DFT results

## a-InGaZnO4 (cooling rate 3 K/ps), Zn atom (bonded to 4 O; to 5 O without the defect; 2.12 Å from the defect) at an O vacancy (charge +2; the missing O was bonded to 2 In, 1 Ga and 1 Zn; nearest metals In at 2.0 Å, Zn at 2.1 Å, Ga at 2.3 Å, In at 2.8 Å and In at 2.8 Å)
r²SCAN results
remark: such values missed their lab check; a learned potential made the glass; includes a lasting rearrangement of the glass; the sign means little, as η is near 1
⁶⁷Zn quadrupole coupling constant (C_Q): -24.6 MHz
EFG tensor asymmetry: 0.91